Simulation summary

rock-salt InAs (Fm-3m, no. 225), using the InP cell parameters
functional: HSEsol
C44: 24.26 GPa
Hill-averaged Poisson ratio: 0.344
isotropic aggregate VP: 4.830 km s⁻¹
speed of sound (shear waves, polycrystal): 2.358 km s⁻¹
ΘD (elastic): 290.3 K
measured: unstrained InAs (F-43m): Poisson's ratio = 0.3, longitudinal speed of sound = 4.35 km/s, transverse speed of sound = 2.35 km/s, Debye temperature = 249 K (bulk value)

GaHg2AuTe4 (I-42m, no. 121)
functional: PET-OMat-S (machine-learned potential)
C44: 22.67 GPa
Hill-averaged Poisson ratio: 0.310
isotropic aggregate VP: 2.859 km s⁻¹
speed of sound (shear waves, polycrystal): 1.501 km s⁻¹
ΘD (elastic): 154.3 K

Pt7Ag (R-3m, no. 166)
functional: EAM (force field)
C44: 48.09 GPa
Hill-averaged Poisson ratio: 0.386
isotropic aggregate VP: 3.918 km s⁻¹
speed of sound (shear waves, polycrystal): 1.689 km s⁻¹
ΘD (elastic): 229.5 K

ordered In0.625Ga0.375Se0.875S0.125 (P3m1, no. 156)
functional: PET-MAD-S 1.6+D3(BJ) (machine-learned potential)
C44: 9.20 GPa
Hill-averaged Poisson ratio: 0.269

FeRh2In (P4/mmm)
functional: PET-OMat-S (machine-learned potential)
C44: 87.90 GPa
Hill-averaged Poisson ratio: 0.344

AlIn5P4Sb2 (P3m1, no. 156)
functional: PET-OMAD-S (machine-learned potential)
C44: 20.50 GPa
Hill-averaged Poisson ratio: 0.315
hardness (Vickers, empirical estimate): 3.575 GPa
isotropic aggregate VP: 4.226 km s⁻¹
speed of sound (shear waves, polycrystal): 2.195 km s⁻¹
ΘD (elastic): 243.0 K

Pt2MnZr (P4/mmm, no. 123)
functional: PET-OMat-S (machine-learned potential)
C44: 104.8 GPa
Hill-averaged Poisson ratio: 0.248
isotropic aggregate VP: 4.115 km s⁻¹
speed of sound (shear waves, polycrystal): 2.382 km s⁻¹
ΘD (elastic): 312.2 K

TiPt2Al (P4/mmm)
functional: EAM (force field)
remark: doubtful: it relaxed to a cell whose proportions differ from the given one's by over 8%
C44: 60.75 GPa
Hill-averaged Poisson ratio: 0.381
isotropic aggregate VP: 4.421 km s⁻¹
speed of sound (shear waves, polycrystal): 1.937 km s⁻¹
ΘD (elastic): 260.8 K

CoTaSi (R-3m, no. 166)
functional: DFT-PBEsol
C44: 94.90 GPa
Hill-averaged Poisson ratio: 0.305
isotropic aggregate VP: 5.618 km s⁻¹
speed of sound (shear waves, polycrystal): 2.978 km s⁻¹
ΘD (elastic): 402.5 K

NbHfBa2Se6 (P4/mmm, no. 123)
functional: MACE-MPA-0 (machine-learned potential)
C44: 16.10 GPa
Hill-averaged Poisson ratio: 0.333
isotropic aggregate VP: 3.828 km s⁻¹
speed of sound (shear waves, polycrystal): 1.914 km s⁻¹
ΘD (elastic): 211.1 K

ZnRu4Ti3 (R-3m, no. 166)
functional: PET-OMat-S (machine-learned potential)
C44: 77.87 GPa
Hill-averaged Poisson ratio: 0.323
isotropic aggregate VP: 5.825 km s⁻¹
speed of sound (shear waves, polycrystal): 2.980 km s⁻¹
ΘD (elastic): 408.9 K

Ca2AsH (P4/nmm, no. 129)
functional: PET-OMat-S (machine-learned potential)
C44: 29.20 GPa
Hill-averaged Poisson ratio: 0.211
isotropic aggregate VP: 5.355 km s⁻¹
speed of sound (shear waves, polycrystal): 3.240 km s⁻¹
ΘD (elastic): 391.4 K

ZnLiPtPd (I4/mmm, no. 139)
functional: PET-OMAD-S (machine-learned potential)
C44: 74.69 GPa
Hill-averaged Poisson ratio: 0.319
isotropic aggregate VP: 4.128 km s⁻¹
speed of sound (shear waves, polycrystal): 2.128 km s⁻¹
ΘD (elastic): 300.7 K

Pt9FeMo2 (P4/mmm, no. 123), using the Cr2FePt9 cell parameters
functional: PET-OMat-S (machine-learned potential)
C44: 129.2 GPa
Hill-averaged Poisson ratio: 0.313
isotropic aggregate VP: 4.429 km s⁻¹
speed of sound (shear waves, polycrystal): 2.312 km s⁻¹
ΘD (elastic): 312.7 K

Au3Si (Pm-3m, no. 221)
functional: rev-vdW-DF2
C44: 3.98 GPa
Hill-averaged Poisson ratio: 0.480
isotropic aggregate VP: 3.034 km s⁻¹
speed of sound (shear waves, polycrystal): 0.593 km s⁻¹
ΘD (elastic): 78.18 K

AlCr2N (P63/mmc, no. 194)
functional: PET-OMat-S (machine-learned potential)
C44: 94.55 GPa
Hill-averaged Poisson ratio: 0.262
isotropic aggregate VP: 6.147 km s⁻¹
speed of sound (shear waves, polycrystal): 3.491 km s⁻¹
ΘD (elastic): 519.0 K

ordered Sr0.8Ba0.2O (I4/m, no. 87)
functional: rigid-ion Morse (force field)
C44: 25.23 GPa
Hill-averaged Poisson ratio: 0.272
isotropic aggregate VP: 4.792 km s⁻¹
speed of sound (shear waves, polycrystal): 2.683 km s⁻¹
ΘD (elastic): 340.7 K

ScNaS2 (P63/mmc, no. 194)
functional: SevenNet-l3i5 (machine-learned potential)
C44: 15.65 GPa
Hill-averaged Poisson ratio: 0.286
isotropic aggregate VP: 5.718 km s⁻¹
speed of sound (shear waves, polycrystal): 3.128 km s⁻¹
ΘD (elastic): 378.7 K

Hg4SSe2Te (P-4m2)
functional: DFT-PBEsol
C44: 20.72 GPa
Hill-averaged Poisson ratio: 0.372
isotropic aggregate VP: 2.964 km s⁻¹
speed of sound (shear waves, polycrystal): 1.338 km s⁻¹
ΘD (elastic): 145.5 K

ordered AlP0.2As0.8 (R-3m, no. 166)
functional: PET-OMAD-S (machine-learned potential)
C44: 58.43 GPa
Hill-averaged Poisson ratio: 0.325
isotropic aggregate VP: 5.723 km s⁻¹
speed of sound (shear waves, polycrystal): 2.917 km s⁻¹
ΘD (elastic): 374.2 K

Ga4NPAs2 (P-4m2, no. 115)
functional: GFN1-xTB (tight binding)
C44: 39.83 GPa
Hill-averaged Poisson ratio: 0.286
hardness (Vickers, empirical estimate): 5.065 GPa
isotropic aggregate VP: 4.816 km s⁻¹
speed of sound (shear waves, polycrystal): 2.637 km s⁻¹
ΘD (elastic): 320.5 K

CuAu-ordered In0.5Ga0.5Sb (P-4m2, no. 115)
functional: SevenNet-l3i5 (machine-learned potential)
C44: 17.41 GPa
Hill-averaged Poisson ratio: 0.301
hardness (Vickers, empirical estimate): 2.241 GPa
isotropic aggregate VP: 3.120 km s⁻¹
speed of sound (shear waves, polycrystal): 1.663 km s⁻¹
ΘD (elastic): 172.3 K

Au2CuGa (P4/mmm)
functional: PET-OMat-S (machine-learned potential)
C44: 38.05 GPa
Hill-averaged Poisson ratio: 0.423
isotropic aggregate VP: 3.156 km s⁻¹
speed of sound (shear waves, polycrystal): 1.150 km s⁻¹
ΘD (elastic): 154.4 K

HfCu (Pm-3m, no. 221)
functional: DFT-r2SCAN
C44: 34.56 GPa
max. atomic spin moment ms: 0.000 Bohr magnetons
Hill-averaged Poisson ratio: 0.434
isotropic aggregate VP: 3.696 km s⁻¹
speed of sound (shear waves, polycrystal): 1.264 km s⁻¹
ΘD (elastic): 167.8 K

Hg3Cd3SSe5 (P3m1, no. 156)
functional: PET-OMat-S+D3(BJ) (machine-learned potential)
C44: 11.83 GPa
Hill-averaged Poisson ratio: 0.374
isotropic aggregate VP: 3.189 km s⁻¹
speed of sound (shear waves, polycrystal): 1.430 km s⁻¹
ΘD (elastic): 157.1 K

CuAg7 (I4/mmm, no. 139)
functional: DFT-r2SCAN
C44: 44.74 GPa
Hill-averaged Poisson ratio: 0.371
isotropic aggregate VP: 3.802 km s⁻¹
speed of sound (shear waves, polycrystal): 1.719 km s⁻¹
ΘD (elastic): 226.3 K

CrMnPt4Al2 (P4/mmm)
functional: SevenNet-l3i5 (machine-learned potential)
remark: not the ground state
C44: 67.96 GPa
Hill-averaged Poisson ratio: 0.391
isotropic aggregate VP: 4.306 km s⁻¹
speed of sound (shear waves, polycrystal): 1.823 km s⁻¹
ΘD (elastic): 250.6 K

SrZn3Ga (I4mm)
functional: PET-OMAD-S (machine-learned potential)
C44: 33.20 GPa
Hill-averaged Poisson ratio: 0.269
isotropic aggregate VP: 3.964 km s⁻¹
speed of sound (shear waves, polycrystal): 2.229 km s⁻¹
ΘD (elastic): 274.0 K

L12 Pd3La (Pm-3m, no. 221)
functional: rev-vdW-DF2
C44: 54.53 GPa
Hill-averaged Poisson ratio: 0.316
isotropic aggregate VP: 4.242 km s⁻¹
speed of sound (shear waves, polycrystal): 2.199 km s⁻¹
ΘD (elastic): 275.3 K

Al3PAs2 (I-4m2, no. 119)
functional: GFN1-xTB (tight binding)
C44: 41.20 GPa
Hill-averaged Poisson ratio: 0.301
hardness (Vickers, empirical estimate): 4.719 GPa
isotropic aggregate VP: 5.715 km s⁻¹
speed of sound (shear waves, polycrystal): 3.047 km s⁻¹
ΘD (elastic): 364.4 K

In4AgNi2 (R-3m, no. 166)
functional: MACE-MPA-0 (machine-learned potential)
C44: 28.10 GPa
Hill-averaged Poisson ratio: 0.330
isotropic aggregate VP: 3.473 km s⁻¹
speed of sound (shear waves, polycrystal): 1.750 km s⁻¹
ΘD (elastic): 212.7 K

CaPdAs (P-6m2)
functional: PET-MAD-S 1.6 (machine-learned potential)
C44: 28.69 GPa
Hill-averaged Poisson ratio: 0.336
isotropic aggregate VP: 3.981 km s⁻¹
speed of sound (shear waves, polycrystal): 1.979 km s⁻¹
ΘD (elastic): 239.6 K